Calculated properties

barium palladium phosphide (Ba8Pd3P) (space group R-3m)
functional: HSE06
electronic DOS in a window of about ±0.4 eV centered on the Fermi energy: 0.644 states/eV per atom